DFT results

SiO2 (amorphous, dried, strained exposed Si, 1.4 free OH/nm²), HfCl4 adsorbed on a full inhibitor layer of butanethiol (bound by BuSH → C4H9S* + H*; 0.7 per nm²), 1.45 nm² cell by transition-state theory on HSE06-D3(BJ)//r2SCAN+rVV10 (remark: not checked against measurements; one patch of a glass that a learned potential made; the slab has a lower form; with estimated vibrations) -> kB T² d ln k_des/dT for molecular desorption at 250 °C 1.13 eV, decadic logarithm of the molecular desorption rate constant in s⁻¹ at 150 °C 4.2, decadic logarithm of the molecular desorption rate constant in s⁻¹ at 250 °C 6.8, decadic logarithm of the molecular desorption rate constant in s⁻¹ at 350 °C 8.6
non-crystalline HfO2 with 6.7 surface OH groups per square nanometer, HfCl4 adsorbed on a full inhibitor layer of (dimethylamino)trimethylsilane (bound by SiMe3(NMe2) + H* → SiC3H9* + C2H7N; 2.5 per nm²), 1.19 nm² cell by transition-state theory on optB88-vdW//r2SCAN+rVV10 (remark: not checked against measurements; one patch of a glass that a learned potential made; with estimated vibrations) -> kB T² d ln k_des/dT for molecular desorption at 250 °C 1.13 eV, decadic logarithm of the molecular desorption rate constant in s⁻¹ at 150 °C 5.5, decadic logarithm of the molecular desorption rate constant in s⁻¹ at 250 °C 8.1, decadic logarithm of the molecular desorption rate constant in s⁻¹ at 350 °C 9.8
bare Ru(0001) surface, trichloro(cyclopentadienyl)hafnium adsorbed, 1.01 nm² cell by transition-state theory on rev-vdW-DF2//r2SCAN+rVV10 (remark: this method missed its lab check on desorption; the adsorbed molecule has a nearly broken bond) -> kB T² d ln k_des/dT for molecular desorption at 250 °C 3.03 eV, decadic logarithm of the molecular desorption rate constant in s⁻¹ at 150 °C -17.3, decadic logarithm of the molecular desorption rate constant in s⁻¹ at 250 °C -10.4, decadic logarithm of the molecular desorption rate constant in s⁻¹ at 350 °C -5.7, decadic logarithm of the molecular desorption rate constant in s⁻¹ at 450 °C -2.4
bare W(110) surface, Mo(C6H6)2 adsorbed, 1.13 nm² cell by transition-state theory on optB88-vdW//r2SCAN+rVV10 (remark: not checked against measurements; a structure isn't fully relaxed; crowded by its periodic images; the adsorbed molecule has a nearly broken bond) -> kB T² d ln k_des/dT for molecular desorption at 250 °C 4.25 eV, decadic logarithm of the molecular desorption rate constant in s⁻¹ at 150 °C -31.5, decadic logarithm of the molecular desorption rate constant in s⁻¹ at 250 °C -21.8, decadic logarithm of the molecular desorption rate constant in s⁻¹ at 350 °C -15.2, decadic logarithm of the molecular desorption rate constant in s⁻¹ at 450 °C -10.5
amorphous Si3N4 with 4.3 NH2 and 4.3 NH per nm², Mo(CO)6 adsorbed on a full inhibitor layer of trichloro(propyl)silane (bound by Si(nPr)Cl3 + H* → SiC3H7Cl2* + HCl; 2.6 per nm²), less one molecule per cell,, 1.16 nm² cell by transition-state theory on ωB97M-V//r2SCAN+rVV10 (remark: not checked against measurements; one patch of a glass that a learned potential made; the slab has a lower form; with estimated vibrations) -> kB T² d ln k_des/dT for molecular desorption at 250 °C 0.46 eV, decadic logarithm of the molecular desorption rate constant in s⁻¹ at 150 °C 10.9, decadic logarithm of the molecular desorption rate constant in s⁻¹ at 250 °C 12.0, decadic logarithm of the molecular desorption rate constant in s⁻¹ at 350 °C 12.7
amorphous Al2O3 with 7.2 OH per nm², tetrakis(ethylmethylamido)hafnium adsorbed, 2.22 nm² cell by transition-state theory on rev-vdW-DF2//r2SCAN+rVV10 (remark: not checked against measurements; includes a surface proton's move; one patch of a glass that a learned potential made; the slab has a lower form) -> kB T² d ln k_des/dT for molecular desorption at 250 °C 1.21 eV, decadic logarithm of the molecular desorption rate constant in s⁻¹ at 150 °C 8.0, decadic logarithm of the molecular desorption rate constant in s⁻¹ at 250 °C 10.7, decadic logarithm of the molecular desorption rate constant in s⁻¹ at 350 °C 12.6
bare Mo(110), MoOCl4 adsorbed on a full inhibitor layer of trimethoxy(propyl)silane (bound by Si(nPr)(OMe)3 → SiC5H13O2* + CH2O* + ½ H2; 2.0 per nm²), less one molecule per cell,, 1.54 nm² cell by transition-state theory on r2SCAN+rVV10 (remark: not checked against measurements; with estimated vibrations) -> kB T² d ln k_des/dT for molecular desorption at 400 °C 6.73 eV, log10 of the prefactor of molecular desorption in s⁻¹ at 400 °C 17.6, decadic logarithm of the molecular desorption rate constant in s⁻¹ at 250 °C -47.3, decadic logarithm of the molecular desorption rate constant in s⁻¹ at 400 °C -32.8, decadic logarithm of the molecular desorption rate constant in s⁻¹ at 550 °C -23.7
TiN (100), bare, WCl5 adsorbed on a full inhibitor layer of acetic acid (bound by AcOH → C2H3O2* + ½ H2; 5.6 per nm²), 1.78 nm² cell by transition-state theory on optB88-vdW//r2SCAN+rVV10 (remark: not checked against measurements; each molecule is taken to wait as the bound ion; the adsorbed precursor is ionized, so this holds only at about one per cell; with estimated vibrations) -> kB T² d ln k_des/dT for molecular desorption at 400 °C 1.20 eV, decadic logarithm of the molecular desorption rate constant in s⁻¹ at 250 °C 5.4, decadic logarithm of the molecular desorption rate constant in s⁻¹ at 400 °C 8.0, decadic logarithm of the molecular desorption rate constant in s⁻¹ at 550 °C 9.6